B1WC run on orthorhombic AgInTe2 in Pca2_1 (remark: doubtful: it includes the strain energy of another functional's geometry) finished: energy relative to the ordered Pna21 structure = 63.73 meV atom⁻¹